DFT results

Formula; Space group; Method; Remark; ΔE_f [eV atom⁻¹]; expt.
tetragonal CaLaZn; No. 107; MACE-MPA-0 (machine-learned potential); -; -0.2; -
tetragonal BiCaIn2; No. 123; HSE06 hybrid DFT; -; -0.4; -
rhombohedral H6RhZn; No. 148; r2SCAN meta-GGA; doubtful: it includes the strain energy of another functional's geometry; 0.3; -
orthorhombic Ag3Sn; No. 44; optB88-vdW; -; 0.0; Ag3Sn (Pmmn): formation enthalpy = -16.8 kJ/mol (298 K)